First-principles data

PBEsol on rescaled r2SCAN geometries predicts that (111) cleavage through a layer of interstitial N in rhodium in Fm3̄m, No. 225 (4.0 N per nm² or 1 per 4 primitive cells of the plane, neutral cell, cut between atomic planes 2.19 Å apart) (remark: not checked against measurements; may be of another magnetic state) has a change in the relaxed work of separation per N atom (its segregation energy from the crystal to the new surface, negative if it embrittles) of -2.17 eV, a relative change in the relaxed work of separation (from the pure crystal's) of -28.6 % and a relaxed work of separation (both faces together) of 3.50 J/m². RPBE on rescaled PBEsol geometries gives (0001) cleavage through a layer of interstitial N in cobalt in P6₃/mmc, No. 194 (4.78 N per nm² or 1 per 4 primitive cells of the plane, neutral cell, cut between atomic planes 1.98 Å apart) (remark: not checked against measurements) a change in the relaxed work of separation per N atom (its segregation energy from the crystal to the new surface, negative if it embrittles) of -1.05 eV, a relative change in the relaxed work of separation (from the pure crystal's) of -20.1 % and a relaxed work of separation (both faces together) of 3.03 J/m².